Calculated properties

gaseous CaMe (name: methylcalcium) was studied in binary-encounter-Bethe (BEB) theory on G0W0 levels//ωB97X-D3(BJ) (remark: not checked against measurements), where its peak position of the electron-impact ionization cross section equals 44 eV. The vacancy–oxygen complex (VN–ON) in wurtzite gallium nitride (charge +1, spin 1/2, about Cs symmetry, nucleus: N with 4 Ga at 1.93 to 1.97 Å, 3.61 Å from the atom with the most spin, mean of 2 alike) was studied in DD-PBE0 on HSE06 geometries, where its ¹⁴N isotropic hyperfine coupling constant equals 13.2 MHz, its dipolar hyperfine coupling T of ¹⁴N (A∥ = A_iso + 2T) equals 1.09 MHz, its CQ(¹⁴N) equals -0.45 MHz and its Voronoi spin population of the atom equals 0.025 electrons. Within GGA-PBEsol, Mn substituting for Cu at the Σ5 (310)[001] symmetric tilt grain boundary in θ-CuAl2 (areal solute density 1.1 atoms/nm²) (remark: may include another fault beside the boundary; the solute's site lies off the boundary plane; the functionals differ on the solute's moment) is found to have a manganese solute magnetic moment of 1.67 μ_B. Within r2SCAN+rVV10, the band of the torsion of OH bonded to Si (one mode per cell) at the reacting site before the step Zn-O-H* + HfCl4 → Zn-O-HfCl3* + HCl (earlier: ZnMe2 binds at O-H and loses Me as CH4, then H2O replaces the grafted group's Me with OH, releasing CH4) on α-cristobalite SiO₂(101) with a single-silanol density of 4.9 nm⁻² (supercell cross-section 1.6 nm²) (remark: not checked against measurements) is found to have a surface-normal component of the infrared intensity per cell of 0.7 km/mol. Within HSE06 on r2SCAN geometries, an In atom (bonded to 6 O; 3.89 Å from the defect) at an O vacancy (charge 0; the missing O was bonded to 2 In and 1 Ga; nearest metals Ga at 1.5 Å, In at 1.9 Å, In at 2.4 Å, In at 3.2 Å and Ga at 3.3 Å) in amorphous In-Ga oxide (In:Ga = 2:1) (remark: such values missed their lab check, which had only other elements; a learned potential made the glass) is found to have a ¹¹⁵In quadrupole coupling C_Q (eQV_zz/h) of -370 MHz. neutral Si–N bond hydrolysis in SiF₃–NHCH₃ (SiCN cluster model) in water (model with 3 extra explicit waters, reacting associatively in pure water) was studied in LC-ωPBE-D3(BJ)/SMD//B3LYP-D4 (remark: this method missed its lab check; the change with temperature is unreliable; ωB97M-V's Si-N barriers are far below those from measured etch rates), where its log10 of the Eyring rate constant per bond (s⁻¹) in pure water at 80 °C equals 4.9 and its log10 of the Eyring rate constant per bond (s⁻¹) in pure water at 160 °C equals 6.4. cubic zinc-blende AlN with 8.33% of the cations substituted by Be and 8.33% by Hf (0 GPa, Al₄₀Be₄Hf₄N₄₈ quasirandom supercell, single configuration) was studied in HSE06 on r2SCAN+rVV10 geometries (remark: not checked against measurements), where its VBO vs. wurtzite phase, anion-site alignment equals -0.05 eV and its shift of the conduction band minimum from its wurtzite-phase value, referenced to the anions equals -0.39 eV. Within GGA-PBEsol, diffusion of the pair of substitutional Al and a vacancy on Si sites along the (114)[1-10] symmetric tilt grain boundary in C11b WSi2 (remark: not checked against measurements) is found to have a defect formation energy at the boundary minus that of the same defect in bulk WSi₂ of -2.08 eV. Within r2SCAN+rVV10, the etch step CF4(g) → CF3 (on 1 C) + F (on 1 C) (CF4 breaking its C-F bond) on bare diamond(100) surface in its (2×1) symmetric-dimer reconstruction (supercell cross-section 1.01 nm²) (remark: its k-points omit Γ, so the gap may be too wide; r2SCAN+rVV10's magnetism here may be an artefact) is found to have a calculated HOMO–LUMO gap of the thin slab before the step, including surface states of 1.83 eV, a calculated E_gap (thin slab, incl. surface states, TS) of 1.34 eV and a calculated thin-slab band gap including surface states with the products adsorbed of 1.96 eV. Pb_Te point defect in suspended monolayer 2H-MoTe₂ was studied in dielectric-dependent range-separated hybrid r2SCAN (remark: such values missed their lab check), where its trap level Et − Ev (0/1+) equals 0.36 eV, its trap depth Ec − Et (0/1+) equals 1.54 eV, its ε(+1/0) − E_vac equals -5.04 eV, its trap level Et − Ev (1−/0) equals 1.25 eV, its trap depth Ec − Et (1−/0) equals 0.65 eV and its ε(0/-1) − E_vac equals -4.15 eV. A C atom (in CH2O; bonded to 2 H and O, and to Si of the surface) of reacted HCHO (inserted into a surface Si-Si bond) on (OH + H)/Si(100)-(2×1) (one pair per dimer, all OH on one side of the row) (adsorbed at a surface density of 0.85 × 10¹⁴ per cm²) was studied in HSE06 ΔSCF on r2SCAN+rVV10 geometries (remark: not checked against measurements; the surface is metastable, as it has a lower form; other products may be lower), where its C 1s core-electron binding energy shift (ΔCEBE) relative to C attached to 2 H and O in an isolated HCHO molecule equals -4.44 eV. Within DD-RSH-CAM, a nitrogen interstitial defect (Nᵢ) in ordered Ga₀.₇₅Al₀.₂₅P in P4̄3m (alloy with ordered site occupancies) (remark: a lower state may be missing; this method missed its lab check) is found to have a lowest stable net charge of -1 e. Within HSE, the vacancy–gallium complex (VGe–GaGe) in alpha-germanium (at the measured lattice, charge -2, spin 1/2, about Cs symmetry, nucleus: Ge with 4 Ge at 2.45 to 2.51 Å, 4.47 Å from the atom with the most spin, mean of 2 alike) (remark: probably depends on the cell's size; sensitive to the k-mesh; the isotropic part lacks core polarization) is found to have a ⁷³Ge hyperfine principal value A1 (ordered by increasing magnitude) of -3.82 MHz, a ⁷³Ge A-tensor principal component (second largest in magnitude) of -3.87 MHz and a largest-magnitude principal value of the ⁷³Ge hyperfine tensor of -6.18 MHz. The band of the O-H stretch of hydrogen-bonded OH bonded to Ga and In (one mode per cell) at the reacting site before the step O-H* + MoO2Cl2 → O-MoO2Cl* + HCl on amorphous InGaZnO₄ with 6.9 OH/nm² (supercell cross-section 1.2 nm²) was studied in rev-vdW-DF2 (remark: one small patch, and a learned potential made the glass), where its average bond length for the stretching mode equals 0.995 Å. Within LAK on r2SCAN geometries, an O atom (bonded to 1 In and 3 Zn; 2.95 Å from the defect) at an O vacancy holding two H (charge +2; as one H on metal and a hydroxyl; the missing O was bonded to 4 Zn; nearest metals Zn at 1.9 Å, Zn at 2.0 Å, Zn at 2.2 Å, Zn at 2.4 Å and Zn at 2.7 Å) in amorphous InZnO_x (In/Zn = 1/5) (remark: such values missed their lab check; a learned potential made the glass) is found to have a ¹⁷O quadrupolar coupling constant C_Q of 2.75 MHz. A Ga atom (with a share of the trapped electrons; neighbours O at 1.84, 1.95 and 2.07 Å; nearest metal Ga at 2.64 Å; 1.54 Å from the defect) at an O vacancy (charge 0; the missing O was bonded to 3 Ga; nearest metals Ga at 1.4 Å, Ga at 1.5 Å, Ga at 2.8 Å, Ga at 3.4 Å and Ga at 3.6 Å) in amorphous GaZnO_x (Ga/Zn = 2/1) was studied in HSE06 on r2SCAN geometries (remark: such values missed their lab check; a learned potential made the glass; includes a lasting rearrangement of the glass; the sign means little, as η is near 1), where its C_Q(⁷¹Ga) equals 24.5 MHz and its quadrupolar asymmetry equals 0.96. Within harmonic transition-state theory on rev-vdW-DF2, the reaction Ir(hfac)(CO)2* → Ir(hfac)(CO)* + CO* on Ir(211) precovered with 1.1 hfac per nm² (1.82 nm² cell, hfac: hexafluoroacetylacetonate) (remark: this method missed its lab check on clean surfaces' barriers; may be too fast, as any rise to the separated fragments isn't counted) is found to have a log10(k1/s⁻¹), forward step, T = 200 °C of 12.6, a log10(k1/s⁻¹), forward step, T = 300 °C of 12.6, a log10(k1/s⁻¹), forward step, T = 400 °C of 12.6 and a base-10 logarithm of the reaction probability per incident gas molecule at 300 °C, if not blocked by the layer of 0.0. Within RPBE//rev-vdW-DF2, the decomposition of surface-bound SiHBr₃ to surface-bound SiHBr₂ and bromine adatom on W(110) (remark: not checked against measurements) is found to have a reaction energy at infinite separation of the adsorbed species of -3.05 eV. The reaction CCl4(g) → CCl3* + Cl* (dissociative adsorption; CCl3 goes to the P atom and Cl to the In atom) at the two atoms of one dimer (bare In and bare P) on bare InP (001) slab with a mixed-dimer 2×4 reconstruction (periodic surface cell, 2.77 nm²) was studied in RPBE//r2SCAN+rVV10 (remark: not checked against measurements), where its reactant adsorption energy (negative if bound) equals 0.12 eV and its energy of the product relative to the separated reactants equals -1.46 eV. Within RPBE//rev-vdW-DF2, MoOCl₃* + Zn* → MoOCl₂* + ZnCl* over Mo(110) at an Zn precoverage of 14.3 per nm² (cell cross-section 1.12 nm^2) (remark: a lower minimum lies just before the saddle) is found to have an energy barrier measured from the isolated adsorbed reactants of 0.10 eV. ZB ZnO:Li (Li on 8.33% of cation sites, compensating V_O on 4.17% of O sites) (0 GPa, Zn₄₄Li₄O₄₆ quasirandom supercell, single configuration) was studied in HSE06 on r2SCAN+rVV10 geometries (remark: not checked against measurements), where its energy referenced to the wurtzite polymorph equals 23.0 meV per formula unit. Within r2SCAN with half a core hole, an O atom (of a hydroxyl; neighbours Zn at 1.99 Å (which has 4 O), In at 2.30 Å (6 O), In at 2.46 Å (6 O); H at 0.983 Å; 0.98 Å from the defect) at interstitial H (charge +1; as a hydroxyl; nearest metals Zn at 2.4 Å, Zn at 2.6 Å, In at 2.7 Å, In at 2.9 Å and In at 2.9 Å) in amorphous In-Zn oxide (In:Zn = 2:1) (1 eV broadening, energy scale calibrated to ZnO's measured peak) (remark: not checked against measurements; a learned potential made the glass) is found to have an oxygen K-edge photoabsorption cross section at peak 1 of 2 of 0.91 Mb and an O K-edge XAS intensity at the top of peak 2 of 2 (as a cross section) of 1.21 Mb. isolated Hf adatom on an unsupported 1T-HfS₂ monolayer was studied in r2SCAN+rVV10 (remark: depends on the cell's size; not checked against measurements), where its binding energy of the free neutral atom to the sheet (positive if bound) equals 5.03 eV. A C atom (bonded to H, 2 C and Ru, and to Ru of the surface) of intact adsorbed RuCp2 on pristine ruthenium (0001) substrate (adsorbed at a surface density of 0.99 × 10¹⁴ per cm²) was studied in RPBE ΔSCF on r2SCAN+rVV10 geometries (remark: not checked against measurements; partly dissociated, with a bond stretched by over 18%), where its vacuum-referenced C 1s binding-energy shift (work function of the adsorbate-free surface added) vs. C bonded to H, 2 C and Ru in gas-phase bis(cyclopentadienyl)ruthenium equals -0.84 eV.